Calculated properties

We ran GGA-PBE on neutral antisite Si on the C sublattice (site 1 of 3) in monoclinic Si<sub>5</sub>C<sub>3</sub>Ge<sub>2</sub> in Cm (30-atom supercell) and found that its mean outward NN displacement Δr around the defect is 0.301 Å and its maximum change in position of a host atom is 0.424 Å. We ran GGA-PBE on monoclinic ordered In<sub>0.25</sub>Ga<sub>0.75</sub>P<sub>0.25</sub>As<sub>0.5</sub>Sb<sub>0.25</sub> in Pm and found that its V/N is 26.6 Å^3/atom.